| compound | symmetry | system | theory | remark | result | experimental value |
|---|---|---|---|---|---|---|
| TiTaS₂Se₂ | No. 12 | - | PBE+D3(BJ) | - | density 6.342 g/cm³; average nearest-neighbour interatomic distance 2.476 Å; cell length a 13.11 Å; unit-cell parameter b 3.400 Å; length of lattice vector c 5.897 Å; angle β between the conventional lattice vectors a and c 116.1 deg | - |
| Cr₂WTiC₂ | No. 99 | - | vdW-DF-cx | - | D(E) averaged from about 0.2 eV below to about 0.2 eV above EF 0.597 states/eV per atom | - |
| GeSi2 | C2/m | +3% biaxial strain in the (001) plane, other dimensions held | DFT (PBEsol) | - | total energy per atom referenced to zero strain 22.87 meV per atom; mean in-plane stress σ∥ (positive = tensile) 5.473 GPa | - |
| Ti₂SrPbO₆ | No. 99 | - | MACE-MPA-0+D3(BJ) (machine-learned potential) | - | ΔEf -2.95 eV per atom | - |
| HfC | No. 194 | initial structure: NiAs type | DFT (r2SCAN) | - | vL (polycrystal) 5.923 km/s; aggregate shear-wave velocity VS 3.490 km/s; Debye characteristic temperature from elastic data 486.5 K | HfC (NaCl type, Fm-3m): Debye temperature = 552 K (from elastic constants) |
| GeSiN₂O | No. 4 | (100) plane strained biaxially by -3% | DFT (PBE) | - | computed energy band gap 3.85 eV | - |
| BAl₃P₂As₂ | No. 25 | - | PW91 | - | computed lowest direct bandgap 0.724 eV | - |
| Al₃Ga₂InSb₆ | No. 6 | - | DFT (r2SCAN) | - | conduction-band effective mass 0.08 mₑ | - |
| beta-NaFeO2-type MgSiN₂ | - | +1% [100] uniaxial strain | SevenNet-l3i5 (machine-learned potential) | - | total energy per atom referenced to zero strain 0.809 meV per atom; longitudinal stress in uniaxial tension (+) or compression (−) 2.400 GPa | - |
| Cd₆Se₅Te | No. 8 | (100) plane strained biaxially by -0.8% | PET-MAD-S 1.6 (machine-learned potential) | - | total energy per atom referenced to zero strain 0.744 meV per atom; mean in-plane stress σ∥ (positive = tensile) -0.508 GPa | - |
| Cd₄PTe₂Br | No. 25 | - | PBE0@PBE | - | computed energy band gap 1.53 eV | - |
| In4Sb3P | P-43m | - | MACE-MPA-0+D3(BJ) (machine-learned potential) | without LO-TO splitting | ω_max(Γ) 288 cm-1 | - |
| AlGaIn₂SbAs₃ | No. 25 | +2% [010] uniaxial strain | PW91 | - | cell volume per atom 28.3 Å3/atom | - |
| NiPdGe₂ | No. 11 | (010) plane strained biaxially by +3% | vdW-DF-cx | - | computed energy band gap 0.00 eV | - |
| NiCoFe₂ | No. 10 | - | LDA (VWN) | - | net magnetic moment μ 1.83 μB per atom | - |
| Nb₄TaCN₄ | No. 156 | +4.5% shear, axes [11-20] and [0001] | PET-OMAD-S (machine-learned potential) | - | total energy per atom referenced to zero strain 11.61 meV per atom; τ_shear 7.567 GPa | - |
| 1T-HfS2 | P-3m1 | -3% biaxial strain in the (0001) plane | PBE+D3(BJ) | - | harmonic average of the effective mass of holes over crystal directions 0.327 mₑ; total energy per atom referenced to zero strain 23.45 meV per atom; mean in-plane stress σ∥ (positive = tensile) -5.724 GPa | - |
| InI | - | sheet | GLLB-SC | - | conduction-band effective mass 0.25 mₑ | - |
| Bi₂Zn₃S₂Cl₈ | No. 12 | - | PBE+D3(BJ) | - | cell length a 12.39 Å; unit-cell parameter b 7.214 Å; length of lattice vector c 8.980 Å; density 4.502 g/cm³; average nearest-neighbour interatomic distance 2.550 Å; angle β between the conventional lattice vectors a and c 117.9 deg | - |
| Al₂Ga₄N₃As₃ | No. 156 | (0001) plane strained biaxially by -3% | DFT (r2SCAN) | - | cell length a 3.491 Å; length of lattice vector c 17.85 Å; density 5.287 g/cm³; average nearest-neighbour interatomic distance 2.087 Å; shortest Ga–neighbor distance in the first coordination shell 1.952 Å; maximum distance from Ga to its first-shell neighbors 2.398 Å | - |
| Co₄V₃TiSi₄ | No. 6 | - | PET-OMat-S (machine-learned potential) | - | lowest ω_opt(Γ) (< 0 if imaginary) 140.3 cm-1 | - |
| Cd₂Mg₂S₃Se | No. 65 | (010) plane strained biaxially by +2% | PBEsol+D3(BJ) | - | total energy per atom referenced to zero strain 8.404 meV per atom; mean in-plane stress σ∥ (positive = tensile) 3.373 GPa | - |
| TaHf₂Se₆ | No. 164 | - | rev-vdW-DF2 | - | ΔEf -1.14 eV per atom | - |
| LiOH | No. 129 | uniaxial strain ∥ [110]: -2.4%, transverse dimensions constant | PBEsol+D3(BJ)-ATM | - | lowest ω_opt(Γ) (< 0 if imaginary) 222.7 cm-1; mean clamped-ion dielectric constant 2.444; long-wavelength refractive index n∞ averaged over polarisation directions 1.563 | unstrained LiOH (tetragonal, P4/nmm): refractive index = 1.46 (at 589 nm, single value for anisotropic crystal) |
| SrAl2Si2 | P-3m1 | -1% uniaxial strain along [0001] | DFT (PBE) | - | computed energy band gap 0.00 eV | - |
| Hg₂AsI | No. 160 | lattice parameters set to Cd₂AsI values | DFT (PBEsol) | - | average nearest-neighbour interatomic distance 2.665 Å; avg. 1NN shell distance (Hg site) 2.572 Å | - |
| Ag5CuSn2 | P21/m | +2.4% uniaxial strain along [001], other dimensions held | PET-OMat-S (machine-learned potential) | - | total energy per atom referenced to zero strain 2.706 meV per atom; longitudinal stress in uniaxial tension (+) or compression (−) 1.865 GPa | - |
| AlGaN₂ | No. 6 | - | hybrid DFT (HSE06) | doubtful: the result may owe much to the strain of another method's geometry | computed lowest direct bandgap 4.511 eV | - |
| CoPtPd2Si4 | Pm | - | DFT (PBEsol) | - | cell volume per atom 13.8 Å3/atom | - |
| Sn₃Ag₁₂Sb | No. 25 | -1.5% [100] uniaxial strain | DFT (PBEsol) | doubtful | D(E) averaged from about 0.4 eV below to about 0.4 eV above EF 0.246 states/eV per atom | - |
| Ti₂SiGeO₈ | No. 44 | - | LAK | - | computed energy band gap 2.08 eV | - |
| NiO | Fm-3m | - | DFT (PBEsol) | not the ground state | D(E) averaged from about 0.2 eV below to about 0.2 eV above EF 0.740 states/eV per atom; mean magnitude of the group velocity on the Fermi surface 3.061 10⁵ m/s; spin polarization ratio near the Fermi energy -7.22 %; largest atomic spin magnetic moment 1.322 μ_B | ordered moment = 1.8 μB (for Ni, antiferromagnetic) |